Computed values

Compound  System  Method  Distance from the C atom to its nearest neighbour, F (charge -1) [Å]  Displacement of the C atom from the lattice site (charge -1) [Å]  Distance from the C atom to its nearest neighbour, F (charge -2) [Å]  Displacement of the C atom from the lattice site (charge -2) [Å]
rutile F$_{2}$Mg  carbon dopant on a magnesium site (C$_\text{Mg}$)  HSE06 hybrid DFT  1.21  1.65  1.30  1.78